Computed values

r²SCAN run on Ga7P2Bi2Sb3 (R3m, no. 160) finished: ΔHf = -0.2 eV atom⁻¹
BEEF-vdW run on Hg5Mg2Te7 (R-3m, no. 166) (remark: doubtful: it includes the strain energy of another functional's geometry) finished: ΔHf = -0.1 eV atom⁻¹
r²SCAN run on Cr4N3 (I4/mmm, no. 139) finished: ΔHf = -0.5 eV atom⁻¹
LDA run on ordered InP0.4As0.4Sb0.2 (R3m, no. 160) (remark: doubtful: it includes the strain energy of another functional's geometry) finished: ΔHf = -0.1 eV atom⁻¹
PBEsol run on CsAgZnSe2 (Cmme, no. 67) finished: ΔHf = -0.7 eV atom⁻¹
r²SCAN run on Rb2CuPo2 (Ibam, no. 72), ε_biax = +0.5% in the (001) plane finished: theoretical VBM–CBM gap = 0.0 eV
PBEsol run on W2CoPtNi2 (P4mm, no. 99) finished: magnetization M = 0.2 μ_B/atom
PBEsol run on SrMg4O5 (C2/m, no. 12) finished: mean bond length between the Mg site and its 6 nearest neighbours = 2.196 Å
rev-vdW-DF2 run on ordered HfS0.5Te1.5 (C2/m, no. 12) finished: theoretical VBM–CBM gap = 0.0 eV
HSE06+BSE run on Ba3AlO4F (I4/mcm), on the lattice of Sr3AlO4F finished: lowest direct exciton binding energy = 0.633 eV, refractive index at 589 nm including excitonic effects = 2.008
r²SCAN run on NbMnPd6 (P4/mmm) finished: ΔHf = -0.5 eV atom⁻¹
PET-OMat-S (machine-learned potential) run on Sr2Ti2Sb2OF2 (I4/mmm, no. 139), (001)-plane biaxial strain: +2.25%, cell clamped out of plane finished: minimum optical phonon frequency ω_min at the Γ point (imaginary modes negative) = 61.50 cm^-1